First-principles data

We ran optB88-vdW on GeBi₂Te₄ (R3m) (+3% biaxial strain in the (0001) plane, other dimensions held) and found that its strain energy Es is 15.19 meV per atom and its half-trace of the in-plane stress tensor (compression negative) is 2.172 GPa.
We ran PET-OMAD-S (machine-learned potential) on WTiO₄ (Cmmm) (-2% uniaxial strain along [100]) and found that its strain energy Es is 6.435 meV per atom and its axial stress under uniaxial loading (tensile positive) is -9.660 GPa.
When Mg₂SnSiAs₄ (I-4) (-3% biaxial strain in the (110) plane) is calculated with PET-OMAD-S (machine-learned potential), the strain energy Es is 12.46 meV per atom and the half-trace of the in-plane stress tensor (compression negative) is -2.552 GPa.
We ran LDA on GeSc2Se2Te2 (I-4m2) (-3.6% biaxial strain in the (001) plane) and found that its strain energy Es is 37.90 meV per atom and its half-trace of the in-plane stress tensor (compression negative) is -7.556 GPa.
We ran MACE-MPA-0 (machine-learned potential) on a sheet of ZrTiTe4 (+1.5% biaxial strain in its plane) and found that its strain energy Es is 3.156 meV per atom and its mean in-plane 2D stress (positive = tensile) is 0.742 N/m.
We ran PET-MAD-S 1.6 (machine-learned potential) on Pt₂Pd₂GeSi₃ (Pm) (-2.4% biaxial strain in the (001) plane) and found that its strain energy Es is 13.79 meV per atom and its half-trace of the in-plane stress tensor (compression negative) is -6.086 GPa.
We ran RPBE on rock salt LaP (Fm-3m) (+2.4% biaxial strain in the (001) plane) and found that its strain energy Es is 15.46 meV per atom and its half-trace of the in-plane stress tensor (compression negative) is 3.397 GPa.
We ran GFN1-xTB (tight binding) on AgCl (F-43m) (+1% uniaxial strain along [110]) and found that its strain energy Es is 0.144 meV per atom and its axial stress under uniaxial loading (tensile positive) is 0.168 GPa.